DFT results

LDA gives orthorhombic Ti2TaMo3 [Cmmm] (uniaxial strain ε = +1% along [100]) a density of states within about 0.2 eV of the Fermi level of 1.344 states/eV per atom, an energy relative to the unstrained cell of 0.430 meV/atom and a uniaxial stress, positive in tension of 1.043 GPa. LDA predicts that monoclinic In4Se3S2 [C2/m] has a density of states within about 0.2 eV of the Fermi level of 0.256 states/eV per atom. HSE06 gives orthorhombic Hf2ZrTiN2 [Amm2] a density of states within about 0.2 eV of the Fermi level of 0.355 states/eV per atom. r²SCAN-L gives trigonal LiAu2ZnAl [P3m1] a density of states within about 0.2 eV of the Fermi level of 0.336 states/eV per atom. BEEF-vdW gives orthorhombic VGa [Cmcm] a density of states within about 0.2 eV of the Fermi level of 0.580 states/eV per atom and a mean Fermi velocity of 2.822 10⁵ m/s. rSCAN predicts that YAg3P [P4mm] (on the lattice of YPt3P) has a density of states within about 0.2 eV of the Fermi level of 0.339 states/eV per atom. LDA predicts that orthorhombic FeMn3B2 [Fmm2] has a density of states within about 0.2 eV of the Fermi level of 0.972 states/eV per atom. LDA+SOC predicts that cubic AlPt3 [Pm-3m] has a density of states within about 0.2 eV of the Fermi level of 0.652 states/eV per atom and a mean Fermi velocity of 3.522 10⁵ m/s. PBEsol gives tetragonal Lu2Ga [I4/mmm] a density of states within about 0.2 eV of the Fermi level of 0.714 states/eV per atom, a mean Fermi velocity of 3.330 10⁵ m/s, a shear modulus (Hill average) of 45.27 GPa, a Young's modulus (Hill average) of 110.4 GPa, an elastic constant C11 of 117.3 GPa and an elastic constant C12 of 27.56 GPa. vdW-DF-cx gives hexagonal VWSe2Te2 [P-6m2] a density of states within about 0.2 eV of the Fermi level of 0.337 states/eV per atom, a spin polarisation near the Fermi level of -0.60 % and a largest spin moment on one atom of 0.826 μB. vdW-DF-cx predicts that tetragonal PtPd2NiGe2 [P-4m2] has a density of states within about 0.2 eV of the Fermi level of 0.201 states/eV per atom. r²SCAN+SOC predicts that Cr3Si-type Nb3Rh (+0.75% (001) biaxial strain) has a density of states within about 0.2 eV of the Fermi level of 0.657 states/eV per atom, an energy relative to the unstrained cell of 2.610 meV/atom and a mean in-plane stress, positive in tension of 3.249 GPa. r²SCAN+rVV10 predicts that tetragonal Ta2MoNi [P4/mmm] has a density of states within about 0.2 eV of the Fermi level of 0.867 states/eV per atom and a mean Fermi velocity of 3.418 10⁵ m/s. optB88-vdW predicts that LaYAuGe [Amm2] (on the lattice of LaYRhGe) has a density of states within about 0.2 eV of the Fermi level of 0.670 states/eV per atom and a mean Fermi velocity of 3.309 10⁵ m/s. r2SCAN predicts that tetragonal AlSc2Zr [P4/mmm] (at the lattice parameters of MgSc2Zr) has a density of states within about 0.2 eV of the Fermi level of 0.929 states/eV per atom, a mean Fermi velocity of 2.565 10⁵ m/s, a Drude plasma energy (mean over directions) of 3.213 eV, a Drude plasma energy (in the basal plane) of 3.509 eV, a Drude plasma energy (along c) of 2.518 eV and a resistivity times mean free path, ρλ (mean over directions) of 16.77 10⁻¹⁶ Ω m². r2SCAN predicts that rhombohedral BiGeTe2 [R-3m] has a density of states within about 0.2 eV of the Fermi level of 0.568 states/eV per atom and a mean Fermi velocity of 9.165 10⁵ m/s. PBEsol gives cubic Ta3Pd [Pm-3n] a density of states within about 0.2 eV of the Fermi level of 1.066 states/eV per atom, a shear modulus (Hill average) of 92.63 GPa, a Young's modulus (Hill average) of 244.3 GPa, an elastic constant C11 of 430.8 GPa, an elastic constant C12 of 121.8 GPa and an elastic constant C44 of 64.91 GPa. r2SCAN predicts that hexagonal Zn2InN [P6_3/mmc] has a density of states within about 0.2 eV of the Fermi level of 0.352 states/eV per atom. BLYP gives monoclinic MnRh2 [C2/m] (remark: not the ground state) a density of states within about 0.2 eV of the Fermi level of 1.332 states/eV per atom, a spin polarisation near the Fermi level of 40.27 % and a largest spin moment on one atom of 3.092 μB. TM predicts that rhombohedral TiV2C2 [R-3m] has a density of states within about 0.2 eV of the Fermi level of 0.342 states/eV per atom. AM05 gives cubic AgLaYAl [F-43m] (at the lattice parameters of MgLaYAl) a density of states within about 0.2 eV of the Fermi level of 1.062 states/eV per atom and a mean Fermi velocity of 2.017 10⁵ m/s. optB88-vdW gives monoclinic SnGe [Cm] (at the lattice parameters of AlGe) a density of states within about 0.2 eV of the Fermi level of 0.445 states/eV per atom and a mean Fermi velocity of 10.95 10⁵ m/s. WC predicts that half-Heusler ErPtBi (+2% (001) biaxial strain) (remark: doubtful: the run may have ended in a false, metastable or unconverged electronic or spin state) has a density of states within about 0.2 eV of the Fermi level of 6.112 states/eV per atom, a mean Fermi velocity of 0.374 10⁵ m/s, a spin polarisation near the Fermi level of -94.25 % and a largest spin moment on one atom of 2.562 μB. PBEsol gives tetragonal ZrVP [I4/mmm] a density of states within about 0.2 eV of the Fermi level of 0.600 states/eV per atom, a shear modulus (Hill average) of 92.08 GPa, a Young's modulus (Hill average) of 237.3 GPa, an elastic constant C11 of 248.3 GPa, an elastic constant C12 of 177.7 GPa and an elastic constant C13 of 126.4 GPa.